DFT results

According to DFT-r2SCAN, Si incorporated on the C sublattice (next to 3 Ta and 3 V) in C2 Hf1 Ta1 V1 [R3m] (1/14 substitution) has a N(E) within ~0.4 eV of E$_{F}$ of 0.464 states/eV per atom. At the DFT-r2SCAN level, a (010) slab of As1 Ca2 Ga1 Ge1 [P2$_{1}$/m] (slab thickness = 8.3 Å) shows a mean NN distance of 2.613 Å, a slab thickness between the outermost nuclei of 6.636 Å and a minimum distance between any two atoms of 2.427 Å. According to DFT-r2SCAN, Ge incorporated on the O sublattice in antifluorite lithia (1/16 substitution) has a total spin magnetic moment of the cell of 2 μB. At the DFT (LDA) level, Nb2Si [I4/mcm] (remark: doubtful: it includes the strain energy of another functional's geometry) shows a heat of formation of -0.60 eV/atom. According to MACE-MPA-0 (machine-learned potential), La1 Ni14 Y3 [R3m] has a shear sound speed (polycrystalline) of 2.639 km s⁻¹ and a Debye temperature derived from elastic moduli of 360.7 K. According to DFT-PBEsol, Au3 Mn1 Ti4 [P4/mmm] has a bulk elastic modulus of 161 GPa. According to DFT-HSE06, a neutral H interstitial in La2 Pt1 Si2 [C2/m] (relative to the pure elements, supercell of 30 atoms) (remark: doubtful: it includes the strain energy of another functional's geometry) has an energy of formation of -0.67 eV. According to DFT-r2SCAN, a (110) slab of Ir8 Nb1 [I4/mmm] (slab thickness = 11.6 Å) has a γ$_{surf}$ of 3.00 J m-2. According to DFT-HSE06, a (110) slab of Ir4 Ni5 [I4/mmm] (slab thickness = 22.0 Å) has a calculated E$_{gap}$ of 0.00 eV. According to DFT-r2SCAN, a neutral Zr vacancy defect (site 2 of 2) in N6 Nb3 Ti1 Zr2 [P3m1] (48-atom simulation cell) has a N(E) within ~0.4 eV of E$_{F}$ of 0.355 states/eV per atom. According to AM05, Hf incorporated on the Bi sublattice in Bi2 O6 Sr1 [P-31m] (1/6 substitution) has a total spin magnetic moment of the cell of 0.999 μB and a largest local magnetic moment (spin contribution) of 0.098 μB. At the DFT-r2SCAN level, Ag3 Au2 Cu2 [Cmmm] shows an atomic volume of 15.8 Å³ per atom. At the vdW-DF3-opt1 level, a neutral Pd vacancy defect (site 3 of 3) in Au1 Ca2 Pd3 Si4 [P-4m2] (40-atom simulation cell) shows a N(E) within ~0.4 eV of E$_{F}$ of 0.476 states/eV per atom. At the DFT-PBEsol level, the neutral Ca self-interstitial in Ca1 F6 In1 V1 [P312] (relative to the pure elements, supercell of 27 atoms) (remark: doubtful) shows an energy of formation of -2.77 eV. At the DFT-PBEsol level, neutral antisite Nb on the Sn sublattice in K2 Nb1 O6 Sn1 [Fm-3m] (relative to the pure elements, supercell of 40 atoms) shows an energy of formation of -5.99 eV. According to DFT-r2SCAN, I incorporated on the Te sublattice (site 1 of 2) in As1 Sc4 Te3 [I4/mmm] (1/12 substitution) has a substitution energy of 1.19 eV. According to DFT-r2SCAN, Ga1 Sc5 Te4 [I4/m] has a N(E) within ~0.2 eV of E$_{F}$ of 0.491 states/eV per atom. According to HSEsol, neutral antisite Hf on the Sn sublattice in a sheet of Hf1 Pt1 Se6 Sn1 (36-atom simulation cell) has an electron affinity χ of 4.73 eV. According to DFT-r2SCAN, Sb incorporated on the Te sublattice (site 1 of 4) in Cd4 S1 Te4 Zn1 [R3m] (1/16 substitution) (remark: doubtful: the moment doesn't fit the electron count, so bands are partly filled on this k-mesh) has a total spin magnetic moment of the cell of 0.556 μB and a largest local magnetic moment (spin contribution) of 0.157 μB. According to DFT-PBEsol, As4 Be1 Mg1 Si2 [I-4] has a calculated E$_{gap}$ of 1.05 eV. According to DFT (LDA), Al incorporated on the Cd sublattice (site 3 of 3) in Cd1 Pb1 S2 [P1] (1/6 substitution) (remark: doubtful: it includes the strain energy of another functional's geometry) has a substitution energy of -0.46 eV. At the MACE-MPA-0 (machine-learned potential) level, a (100) slab of Al1 Ge2 Pt7 [I4/mmm] (slab thickness = 7.9 Å) shows a γ$_{surf}$ of 1.59 J m-2. At the DFT-PBEsol level, a (11-20) slab of Sn2 Sr1 Te3 [P-3m1] (slab thickness = 11.3 Å) shows a VBM depth below vacuum of 3.99 eV. According to rVV10, As incorporated on the Se sublattice in Pb4 S3 Se1 [Pmmm] (1/4 substitution) has a unit cell dimension a of 4.296 Å, a cell parameter along the b axis of 6.066 Å, a unit-cell parameter c of 8.587 Å, an average distance from the dopant site to its 6 nearest neighbors of 3.020 Å and a change in average atomic volume of -0.668 %.